Simulation summary

Compound, Symmetry, System, Method, Result
intermetallic Ca2RuGa2, No. 71, Ru-99 Mossbauer data, r2SCAN meta-GGA, chemical isomer shift of Ru relative to ruthenium metal -0.27 mm/s; quadrupolar coupling constant at the Ru nucleus -0.24 mm/s; main component Vzz of the EFG tensor at Ru -3.15 ×10²¹ V/m²; asymmetry parameter of the electric field gradient at Ru 0.54
intermetallic YTaRu2, No. 225, Ru-99 Mossbauer data, r2SCAN meta-GGA, chemical isomer shift of Ru relative to ruthenium metal -0.11 mm/s; quadrupolar coupling constant at the Ru nucleus 0.00 mm/s
TaRuPd2, P4/mmm, 99Ru Mössbauer spectrum, r2SCAN meta-GGA, chemical isomer shift of Ru relative to ruthenium metal -0.19 mm/s; quadrupolar coupling constant at the Ru nucleus -0.40 mm/s; main component Vzz of the EFG tensor at Ru -5.17 ×10²¹ V/m²; asymmetry parameter of the electric field gradient at Ru 0.00
barium ruthenium osmium oxide Ba2RuOsO6, No. 166, Ru-99 Mossbauer data, r2SCAN meta-GGA, chemical isomer shift of Ru relative to ruthenium metal -0.59 mm/s; asymmetry parameter of the electric field gradient at Ru 0.00
lanthanum ruthenium phosphide La3Ru8P8, No. 123, Ru-99 Mossbauer data, r2SCAN meta-GGA, chemical isomer shift of Ru relative to ruthenium metal -0.39 mm/s; quadrupolar coupling constant at the Ru nucleus 0.43 mm/s; main component Vzz of the EFG tensor at Ru 5.57 ×10²¹ V/m²; asymmetry parameter of the electric field gradient at Ru 0.19
calcium ruthenium germanide CaRu2Ge2, No. 70, Ru-99 Mossbauer data, r2SCAN meta-GGA, chemical isomer shift of Ru relative to ruthenium metal -0.38 mm/s; quadrupolar coupling constant at the Ru nucleus 0.71 mm/s; main component Vzz of the EFG tensor at Ru 9.19 ×10²¹ V/m²; asymmetry parameter of the electric field gradient at Ru 0.01
yttrium ruthenium bromide Y7RuBr12, No. 148, Ru-99 Mossbauer data, r2SCAN+rVV10, chemical isomer shift of Ru relative to ruthenium metal 0.57 mm/s; quadrupolar coupling constant at the Ru nucleus -0.17 mm/s; main component Vzz of the EFG tensor at Ru -2.13 ×10²¹ V/m²; asymmetry parameter of the electric field gradient at Ru 0.00
YRu2Ga2C, P4/mmm, 99Ru Mössbauer spectrum, r2SCAN meta-GGA, chemical isomer shift of Ru relative to ruthenium metal -0.39 mm/s; quadrupolar coupling constant at the Ru nucleus 0.23 mm/s; main component Vzz of the EFG tensor at Ru 2.91 ×10²¹ V/m²; asymmetry parameter of the electric field gradient at Ru 0.87
Nb6Ru2Al, C2/m, 99Ru Mössbauer spectrum, r2SCAN meta-GGA, chemical isomer shift of Ru relative to ruthenium metal -0.09 mm/s; quadrupolar coupling constant at the Ru nucleus 0.55 mm/s; main component Vzz of the EFG tensor at Ru 7.09 ×10²¹ V/m²; asymmetry parameter of the electric field gradient at Ru 0.04
Ca2Ru2BP2, No. 12, Ru-99 Mossbauer data, r2SCAN meta-GGA, chemical isomer shift of Ru relative to ruthenium metal -0.12 mm/s; quadrupolar coupling constant at the Ru nucleus 0.36 mm/s; main component Vzz of the EFG tensor at Ru 4.66 ×10²¹ V/m²; asymmetry parameter of the electric field gradient at Ru 0.09
thallium ruthenium fluoride TlRuF5, No. 15, Ru-99 Mossbauer data, r2SCAN meta-GGA, chemical isomer shift of Ru relative to ruthenium metal -0.39 mm/s; quadrupolar coupling constant at the Ru nucleus -1.40 mm/s; main component Vzz of the EFG tensor at Ru -18.1 ×10²¹ V/m²; asymmetry parameter of the electric field gradient at Ru 0.67
intermetallic NiRu2Rh2, No. 15, Ru-99 Mossbauer data, r2SCAN meta-GGA, chemical isomer shift of Ru relative to ruthenium metal -0.03 mm/s; quadrupolar coupling constant at the Ru nucleus -0.15 mm/s; main component Vzz of the EFG tensor at Ru -1.89 ×10²¹ V/m²; asymmetry parameter of the electric field gradient at Ru 0.63
thallium ruthenium fluoride Tl6RuF12, No. 2, Ru-99 Mossbauer data, r2SCAN meta-GGA, chemical isomer shift of Ru relative to ruthenium metal -0.33 mm/s; quadrupolar coupling constant at the Ru nucleus 1.36 mm/s; main component Vzz of the EFG tensor at Ru 17.6 ×10²¹ V/m²; asymmetry parameter of the electric field gradient at Ru 0.38
plutonium ruthenium carbide PuRu3C, No. 221, Ru-99 Mossbauer data, r2SCAN meta-GGA, chemical isomer shift of Ru relative to ruthenium metal -0.31 mm/s; quadrupolar coupling constant at the Ru nucleus -0.43 mm/s; main component Vzz of the EFG tensor at Ru -5.59 ×10²¹ V/m²
intermetallic Ca2RuAl3, No. 194, Ru-99 Mossbauer data, r2SCAN meta-GGA, chemical isomer shift of Ru relative to ruthenium metal -0.26 mm/s; quadrupolar coupling constant at the Ru nucleus -0.41 mm/s; main component Vzz of the EFG tensor at Ru -5.26 ×10²¹ V/m²; asymmetry parameter of the electric field gradient at Ru 0.00
intermetallic HfNbRu2, No. 123, Ru-99 Mossbauer data, r2SCAN meta-GGA, chemical isomer shift of Ru relative to ruthenium metal -0.04 mm/s; quadrupolar coupling constant at the Ru nucleus 0.10 mm/s; main component Vzz of the EFG tensor at Ru 1.24 ×10²¹ V/m²; asymmetry parameter of the electric field gradient at Ru 0.00